DFT results

ZnAlF<sub>5</sub>·2H<sub>2</sub>O (space group Imma) / HSE / calculated band gap E<sub>g</sub> 7.59 eV
Y<sub>2</sub>CoPt<sub>3</sub>Ge<sub>4</sub> (space group P-4m2) / r²SCAN / Y-site V<sub>zz</sub> 2.88 ×10²¹ V/m² / (V<sub>xx</sub> − V<sub>yy</sub>)/V<sub>zz</sub> at the Y site 0.08 / Co-site V<sub>zz</sub> -1.91 ×10²¹ V/m² / (V<sub>xx</sub> − V<sub>yy</sub>)/V<sub>zz</sub> at the Co site 0.00 / abs(C<sub>Q</sub>) for Co 19.4 MHz / max. NQR freq. (Co) 4.16 MHz